Calculated properties

| Crystal | System | Method | Remark | Ionization energy of occupied level 1, counted from the highest, degenerate levels grouped [eV] | Ionization energy of occupied level 2, counted from the highest, degenerate levels grouped [eV] | Ionization energy of occupied level 3, counted from the highest, degenerate levels grouped [eV] | Ionization energy of occupied level 4, counted from the highest, degenerate levels grouped [eV] | Ionization energy of occupied level 5, counted from the highest, degenerate levels grouped [eV] | Ionization energy of occupied level 6, counted from the highest, degenerate levels grouped [eV] |
|---|---|---|---|---|---|---|---|---|---|
| gaseous ZrCl3(NC4H8) | name: trichloro(pyrrolidino)zirconium | G0W0@ωB97X-D3(BJ)//ωB97X-D3(BJ) | not checked against measurements | 9.4 | 11.5 | 11.6 | 11.8 | 11.9 | 12.3 |